Formula, Symmetry, System, Theory, Result
Cu5RhPt2, "I4/mmm, no. 139", -, GGA-PBEsol, volume 13 Å³/atom
B3N2P, "I-4m2, no. 119", uniaxially strained by -1.6% along [110], GAM, volume 8 Å³/atom
ZrVSb, I4/mmm, -, HSEsol+SOC, density of states within about 0.2 eV of the Fermi level 0.383 states/eV per atom
Sn2GeSi, "I212121, no. 24", -, PET-OMAD-S (machine-learned potential), volume 27 Å³/atom
BiAgBaSeS2, "Pm, no. 6", -, HSE, volume 27 Å³/atom
Hf3CO2, Immm, -, GGA-PBEsol, volume 12 Å³/atom
HfSnSi2O8, I-4m2, -, r²SCAN0+SOC, theoretical band gap 6.3 eV
SnIn4O8, "C2/m, no. 12", uniaxially strained by -1.6% along [001], MACE-MPA-0 (machine-learned potential), "energy relative to the unstrained cell 1.399 meV/atom; uniaxial stress, positive in tension -1.838 GPa"